Cs3H2F in Immm; DFT-HSE06; mean atomic volume: 30.8 Å³/atom
Cu₃VSTe₃ in R3m; SCAN; mean atomic volume: 23.5 Å³/atom
Cu₂CdI₄ in Fmm2; DFT-PBEsol; mean atomic volume: 31.8 Å³/atom
CeIrSb in Pnma; DFT-PBEsol; mean atomic volume: 21.3 Å³/atom
Sb6S4Se2Te3 in Cm; PET-MAD-S 1.6+D3(BJ) (machine-learned potential); mean atomic volume: 28.0 Å³/atom
Sc₂TaNbPd₁₂ in I4/mmm; DFT-r2SCAN; mean atomic volume: 15.5 Å³/atom
AgCrO₃F in C2/m; r²SCAN+rVV10; mean atomic volume: 13.7 Å³/atom
Cd4LaZn in Pmma; PET-OMAD-S (machine-learned potential); mean atomic volume: 22.4 Å³/atom